{"formula": "8-cation-layer α-Al2O3(01-12) slab (corundum, R-3c) in vacuum", "case": "orientation given for a 4.8 × 4.8 × 13.0 Å bulk cell, excess oxygen bound as peroxide, 1 O per 24 Å² cell on each surface", "xc": "r2SCAN+rVV10", "remark": "not checked against measurements", "mean bond length of peroxide O bound to 3 cations (at the surface) [Å]": 1.92, "mean Bader charge of peroxide O bound to 3 cations (at the surface) [e]": -1.06}